compound & space group & method & Ti 3d orbital occupancy per atom & occupied Ti 3d band centre relative to E$_F$ [eV] & Cr 3d orbital occupancy per atom & occupied Cr 3d band centre relative to E$_F$ [eV] & In 5s orbital occupancy per atom & occupied In 5s band centre relative to E$_F$ [eV] \\
\hline
Ti$_3$CrIn$_2$C$_2$ & P3m1 & DFT-r2SCAN & 2.8 & -2.31 & 5.0 & -2.25 & 1.2 & -5.54 \\